| formula | system | functional | remark | ¹⁷O C_Q [MHz] | asymmetry η$_Q$ of the quadrupole coupling tensor |
|---|---|---|---|---|---|
| amorphous InGaZnO4 of low density (4.75 g/cm³) | O atom (bonded to 1 In, 1 Ga and 1 Zn at 1.83 to 2.08 Å), defect-free, quenched sample 4 | r2SCAN meta-GGA | such values missed their lab check; a learned potential made the glass | -4.73 | 0.72 |